Simulation summary

Calculations on Al<sub>3</sub>As<sub>2</sub>Sb (P3m1, no. 156) with PBE+D3(BJ) (remark: doubtful) yield a mean electron mass of 0.11 electron masses.

Calculations on CsCd<sub>4</sub>P<sub>3</sub> (R-3m, no. 166) with r²SCAN yield a mean electron mass of 0.08 electron masses.

With GGA-PBE, we obtain for a nanosheet of MnLa<sub>2</sub>Se<sub>2</sub>Te<sub>2</sub> a mean electron mass of 0.69 electron masses.

With revPBE, we obtain for NaLiSO (P3m1) a mean electron mass of 0.62 electron masses.

Calculations on AgSbTi<sub>2</sub>O<sub>6</sub> (R3, no. 146) (-2.25% (0001) biaxial strain, out-of-plane dimension fixed) with GGA-PBE yield a mean electron mass of 1.27 electron masses.

With GLLB-SC, we obtain for InGaAl4P6 (C222) (uniaxial [010] strain of +1.5%, laterally clamped) (remark: doubtful) a mean electron mass of 0.38 electron masses.

Calculations on GaBN2 (P-62m) (at 1 GPa) with vdW-DF yield a mean electron mass of 0.37 electron masses.

With TPSS, we obtain for SnGe<sub>2</sub>O<sub>6</sub> (C2, no. 5) (-1.2% biaxial strain parallel to (001)) a mean electron mass of 0.41 electron masses.

Calculations on NaMgF3 (Pnma) (+4.5% uniaxial strain along [100], other dimensions held) with PBE+D3 yield a mean electron mass of 0.53 electron masses.

With r²SCAN, we obtain for marcasite-type RuP<sub>2</sub> (uniaxial ε_[100] = +3%, ε<sub>⊥</sub> = 0) a mean electron mass of 0.63 electron masses.

With GFN1-xTB (tight binding), we obtain for Si<sub>2</sub>GeN<sub>4</sub> (P2<sub>1</sub>/m, no. 11) (+2.4% [100]/[010] shear strain) a mean electron mass of 0.96 electron masses.

Calculations on Ge<sub>5</sub>Si<sub>9</sub> (R3m, no. 160) (ε_[0001] = +1.5%, uniaxial) with GGA-PBE yield a mean electron mass of 0.27 electron masses.

Calculations on GeSi<sub>5</sub> (Pmma, no. 51) (under an applied pressure of 1.5 GPa) with GFN1-xTB (tight binding) yield a mean electron mass of 0.34 electron masses.

With GGA-PBEsol, we obtain for wurtzite AlN (P63mc) (-2.4% uniaxial strain along [11-20], other dimensions held) a mean electron mass of 0.31 electron masses.

Calculations on BeBrCl (Ima2, no. 46) (uniaxial ε_[001] = +2%, ε<sub>⊥</sub> = 0) with PBE+D3(BJ) yield a mean electron mass of 0.40 electron masses.

Calculations on CaHgOS (P6<sub>3</sub>mc, no. 186) with GGA-PBEsol yield a mean electron mass of 0.17 electron masses.

With GGA-PBE, we obtain for Li<sub>2</sub>Al<sub>2</sub>SiGe<sub>3</sub>O<sub>12</sub> (P1, no. 1) (ε_[100] = +1.6%, uniaxial) a mean electron mass of 0.44 electron masses.

With GFN1-xTB (tight binding), we obtain for Mo<sub>4</sub>S<sub>5</sub>Se<sub>3</sub> (Pm, no. 6) (+1.6% biaxial strain parallel to (001)) a mean electron mass of 0.81 electron masses.

Calculations on Sn<sub>4</sub>S<sub>5</sub>Se<sub>3</sub> (Cm, no. 8) (-1.5% biaxial strain parallel to (001)) with GGA-PBE yield a mean electron mass of 0.38 electron masses.

With GGA-PBE, we obtain for Cs<sub>3</sub>Ta<sub>2</sub>NbO<sub>9</sub> (P-3m1, no. 164) a mean electron mass of 0.41 electron masses.

Calculations on Mo<sub>4</sub>SSe<sub>7</sub> (Pm, no. 6) (ε_[100] = -1.2%, uniaxial) with PBE+D3(BJ) (remark: doubtful) yield a mean electron mass of 0.51 electron masses.

With GGA-PBEsol, we obtain for a nanosheet of ScTeCl (uniaxial Δa/a<sub>0</sub> = +1%, with a the shortest lattice vector) a mean electron mass of 0.85 electron masses.

With r²SCAN, we obtain for In<sub>2</sub>O<sub>3</sub> (P3<sub>1</sub>21, no. 152) (+1% (11-20) biaxial strain, out-of-plane dimension fixed) a mean electron mass of 0.14 electron masses. Experimentally, unstrained In2O3 (Ia-3) has an electron mass of 0.3 m_e (crystalline).

With GGA-PBEsol, we obtain for CdZnGeO<sub>4</sub> (Imma, no. 74) (+1.5% (010) biaxial strain, out-of-plane dimension fixed) a mean electron mass of 0.18 electron masses.

With PBE+U, we obtain for NaBiTi<sub>2</sub>O<sub>6</sub> (P4mm, no. 99) (remark: doubtful) a mean electron mass of 1.02 electron masses.

Calculations on HgCdSnSe2S2 (C2) with GGA-PBEsol yield a mean electron mass of 0.12 electron masses.

Calculations on SrFe<sub>2</sub>HfO<sub>6</sub> (R3, no. 146) (+3% biaxial strain parallel to (0001)) with r²SCAN (remark: doubtful) yield a mean electron mass of 5.59 electron masses.

Calculations on gahnite (ZnAl<sub>2</sub>O<sub>4</sub>) (+2.4% biaxial strain parallel to (001)) with LDA yield a mean electron mass of 0.34 electron masses.

Calculations on SnSiO<sub>4</sub> (C2/c, no. 15) with GGA-PBEsol yield a mean electron mass of 0.50 electron masses.

With WC, we obtain for BaSrHf2O6 (Fm-3m) a mean electron mass of 0.45 electron masses.

With GGA-PBE, we obtain for BaAg<sub>2</sub>GeS<sub>4</sub> (I-42m, no. 121) (+3% (001) biaxial strain, out-of-plane dimension fixed) a mean electron mass of 0.19 electron masses.

With r2SCAN+rVV10, we obtain for Cu2InAlTe4 (I-4) (+2.4% uniaxial strain along [110]) (remark: doubtful) a mean electron mass of 0.22 electron masses.